α-quartz SiO2(0001) with 9.7 geminal silanols per nm², etch step (*O)2Si(OH)2 + HF(g) + HF(g) → (*O)SiF(OH)2 + *OH + HF(g) (HF breaking the Si-O back bond, with a second HF as the proton's relay), 1.44 nm² cell / HSE06-D3(BJ)//r2SCAN+rVV10 (remark: r2SCAN+rVV10 missed its lab check on barriers; a higher saddle may lie on the way; a lower path may exist; the saddle covers only a later part of the step) / activation barrier (from the adsorbed state): 1.84 eV / transition-state energy (relative to the separated reactants): 0.73 eV
thermal ALD of Ni2Si on Ni-terminated δ-Ni2Si(100) (axes b < a < c) from Ni(EtCp)2, then Si2H6, doses: 10 Pa for 2 s then 100 Pa for 10 s, with 5 s purges / a mean-field microkinetic model on r2SCAN+rVV10//rev-vdW-DF2 (worse than guessing on published processes) (remark: this model missed its lab check; growth from the precursor alone may be false; the model has no sink for the precursor's carbon, so any that stays limits growth; saturation is unsure, as dense layers rebuild the surface; no growth of Ni2Si, with solid C favoured; that may be false, as this functional puts deposition too far uphill; not yet steady) / net Ni growth per cycle (200 °C): 0.00 atoms/nm² / net Si growth per cycle (200 °C): 0.0087 atoms/nm²
a free-standing (010) film of 4 cation layers cut from polar orthorhombic (Pca21) ZrO2, polar axis c, in-plane lattice relaxed, with areas as cut, bare / HSE06 on r2SCAN+rVV10 geometries (remark: this method missed its lab check; the k-mesh can miss a band edge) / ionisation energy (from the bulk band edge, mean of both faces): 8.57 eV
amorphous In-Ga-Zn-O (In:Ga:Zn = 1:1:4), O atom (bonded to 4 Zn; 3.52 Å from the defect) at an O vacancy holding one H (charge -1; as H on metal; the missing O was bonded to 4 Zn; nearest metals Zn at 1.1 Å, Zn at 1.6 Å, Zn at 2.2 Å, Zn at 3.2 Å and Zn at 3.3 Å) / DFT (r2SCAN) (remark: such values missed their lab check; a learned potential made the glass; metals trap two of the electrons, and in HSE06 such forms are almost never as stable as charge +1; includes a lasting rearrangement of the glass) / quadrupole coupling C_Q of ¹⁷O: 3.91 MHz / field-gradient asymmetry η: 0.65
CH3CHCH* dissociation to CH2CHCH* + H* over the hexagonal MoSi2(10-11) surface with Si termination / harmonic transition-state theory on rev-vdW-DF2 (remark: this method missed its lab check on barriers) / log10 of the forward rate constant in s⁻¹ (200 °C): 1.4 / log10 of the forward rate constant in s⁻¹ (300 °C): 3.4 / log10 of the forward rate constant in s⁻¹ (400 °C): 4.8 / log10 of the backward rate constant in s⁻¹ (300 °C, per site at unit coverages): 3.1
gas-phase reaction BiMe2(OMe) → BiMe2 + OMe / a collision-limit estimate on PBE0-D3(BJ) (remark: not checked against measurements) / log10 of an upper bound on the high-pressure rate constant in s⁻¹ (200 °C): -7.4 / log10 of an upper bound on the high-pressure rate constant in s⁻¹ (300 °C): -2.9 / log10 of an upper bound on the high-pressure rate constant in s⁻¹ (400 °C): 0.3
β-Si3N4(0001) with 6.0 OH per nm² and 6.0 NH per nm², after exchanging 6.0 OH per nm² for Cl, removal of one surface atom as SiCl4(g), 1.50 nm² slab cell / rev-vdW-DF2//r2SCAN+rVV10 (remark: not checked against measurements; an upper bound; the starting surface has a lower form) / removal energy (at the easiest site found, with any ligands taken from the surface): 7.71 eV
gas-phase EI fragmentation GeHFCl2 + e⁻ → [GeFCl2]⁺ + H + 2e⁻ / r2SCAN-D4//ωB97X-D3(BJ) (remark: not checked against measurements) / thermochemical threshold energy at 0 K: 12.24 eV
Re (single atom) / free-standing pristine 1L 1T-HfSe2, transition state for permeation through the layer / r2SCAN+rVV10 / distance from the sheet's mid-plane: 0.49 Å / Bader charge of Re: -0.09 e / Hirshfeld moment of Re: 0.52 μB / net spin moment: 1 μB / shortest Re-Se distance: 2.48 Å / shortest Re-Hf distance: 2.52 Å
interstitial O in amorphous InGaZnO4 of low density (5.53 g/cm³), at a site where it rests at charge 0 as a peroxide ion, with O bonded to Zn at 1.96 Å, In at 2.13 Å, and O bonded to In at 2.18 Å, In at 2.24 Å, In at 2.33 Å / DD-PBE0 (remark: a learned potential made the glass; not checked against measurements, and a related check on crystals missed; a single hole may be bound too weakly; one site in one model; includes a lasting rearrangement of the glass) / effective correlation energy U: -1.64 eV
reactant complex (RC) for the ligand-exchange reaction WO2Cl2 + Zn(C2H5)2 → WO2(C2H5)Cl + Zn(C2H5)Cl in the gas phase, multiplicity = 1 / PBE0-D3(BJ)//ωB97X-D3(BJ) (remark: not checked against measurements) / enthalpy at 298 K relative to the separated reactants: -20.2 kJ/mol
non-crystalline Ga-Zn oxide of metal composition Ga:Zn = 5:1, Ga atom (neighbours O at 1.81, 1.82, 1.83 and 1.88 Å; nearest metal Ga at 2.97 Å; 2.27 Å from the defect) at an O vacancy holding one H (charge 0; as H on metal; the missing O was bonded to 3 Ga; nearest metals Ga at 1.8 Å, Ga at 1.9 Å, Ga at 2.3 Å, Ga at 2.9 Å and Ga at 3.3 Å) / DFT (r2SCAN) (remark: a learned potential made the glass; this form is never the stable one in HSE06) / net s spin on the atom (in its PAW sphere): 0.006 electrons / net p spin on the atom (in its PAW sphere): 0.005 electrons / net d spin on the atom (in its PAW sphere): 0.001 electrons
asymmetric 46.8° grain boundary (1 -12 8)/(14 -3 2) (Σ19) in bcc Mo / r2SCAN + Landauer transport (remark: this method missed its lab check) / specific resistance: 0.949 fΩ m² / mean electron reflection probability (incident from the (1 -12 8) grain): 52.6 % / mean electron reflection probability (incident from the (14 -3 2) grain): 54.4 % / Landauer conductance per area: 0.5638 ×10¹⁵ S/m²
O_i point defect near the interface of a-HfO2 on a-InGaZn4O7, d = 1.9 Å from interface 1 into a-HfO2, first shell: 2 Hf / 1 O (charge +2), 4 Hf (charge -2) / hybrid DFT (HSE06) (remark: one site in one model; a metastable level; this method missed its lab check) / transition level above valence band of amorphous InGaZn4O7 (-1/-2): 1.40 eV / transition level below conduction band of amorphous InGaZn4O7 (-1/-2): 1.07 eV / transition level above valence band of amorphous HfO2 (-1/-2): 1.16 eV / transition level below conduction band of amorphous HfO2 (-1/-2): 4.39 eV
amorphous In-Ga-Zn-O (In:Ga:Zn = 5:1:6), In atom (bonded to 5 O and 1 H; to 6 O without the defect; 2.08 Å from the defect) at an O vacancy holding one H (charge -1; as H on metal; the missing O was bonded to 3 In; nearest metals In at 1.9 Å, In at 2.2 Å, In at 2.4 Å, In at 2.5 Å and Ga at 3.6 Å) / HSE06 on r2SCAN geometries (remark: such values missed their lab check, which had only other elements; a learned potential made the glass; it may ionize in a larger cell; metals trap two of the electrons, and in HSE06 such forms are almost never as stable as charge +1; includes a lasting rearrangement of the glass) / quadrupole coupling C_Q of ¹¹⁵In: 260 MHz
gaseous NbS, name: niobium monosulfide / binary-encounter-Bethe (BEB) theory on Hartree-Fock orbitals with an ωB97M-V threshold (remark: not checked against measurements; Hartree-Fock's electronic state may differ from DFT's) / total electron-impact ionization cross section at 8 eV: 0.189 Å² / total electron-impact ionization cross section at 10 eV: 0.879 Å² / total electron-impact ionization cross section at 12 eV: 2.44 Å² / total electron-impact ionization cross section at 15 eV: 4.56 Å² / total electron-impact ionization cross section at 20 eV: 6.97 Å² / total electron-impact ionization cross section at 30 eV: 9.39 Å²